Calculated properties

In experiments on GaSe (ε, P-6m2), the highest zone-centre phonon is 308 cm⁻¹ (298 K, A1' mode, Raman). PBEsol, harmonic predicts that the gallium selenide GaSe (space group Pbca, no. 61) has a lowest non-acoustic phonon frequency at Γ using the PBEsol functional (negative values denote imaginary modes) of 54 cm^-1, a highest zone-centre vibrational frequency in PBEsol neglecting LO–TO splitting of 287 cm^-1, a PBEsol-calculated frequency of the lowest-lying cell-doubling phonon (negative for an unstable mode) of 36 cm^-1, a PBEsol frequency of the most unstable phonon mode (negative, or 0 if no mode is unstable) of 0 cm^-1, an ω_max (PBEsol phonons) of 287 cm^-1 and a mean vibrational frequency calculated with the PBEsol functional of 153 cm^-1.